First-principles data

formula, symmetry, system, functional, remark, result
CsNa2SbSe2S2, Fmm2, -, PET-OMat-S (machine-learned potential), -, transverse speed of sound in a polycrystal 1.507 km/s; elastic Debye temperature 156.4 K
TiW2NbC2, Pm, -, GGA-PBEsol, -, bulk modulus 266 GPa
CaMgAl, Imma, -, HISS, -, lowest optical phonon at the zone centre (negative if imaginary) 130.9 cm⁻¹
K2FeGeTe4, I-42m, +1% [001] uniaxial strain, SevenNet-l3i5+D3(BJ) (machine-learned potential), -, volume 30.8 Å³/atom
MgPd2Zn, Cmmm, -, GGA-PBEsol, -, phonon-limited resistivity at 300 K 4.2 μΩ cm
Cu2As, Fm-3m, -, GGA-PBEsol, -, phonon-limited resistivity at 300 K 11.9 μΩ cm
Tl2Ga2Se3Te, R3m, +1.6% equibiaxial strain in (0001), rVV10, without LO-TO splitting, top optical phonon 252 cm-1
Li2AgCu2, I4/mmm, -, HSEsol, -, density of states within about 0.4 eV of the Fermi level 0.232 states/eV per atom
ZrIrCuIn, F-43m, -, TM, -, energy of formation -0.44 eV/atom
FrPtClF5, Cm, -, GGA-PBEsol, doubtful, lattice constant b 6.207 Å
Pd2AuIn4, C2/m, -, MACE-MPA-0 (machine-learned potential), -, energy of formation -0.36 eV/atom
PbHg3Se2Te2, Cm, -, PET-OMat-S (machine-learned potential), -, shear modulus (Hill average) 9.50 GPa; Young's modulus (Hill average) 25.40 GPa; Poisson's ratio (Hill average) 0.337; longitudinal speed of sound in a polycrystal 2.282 km/s; transverse speed of sound in a polycrystal 1.131 km/s; elastic Debye temperature 116.5 K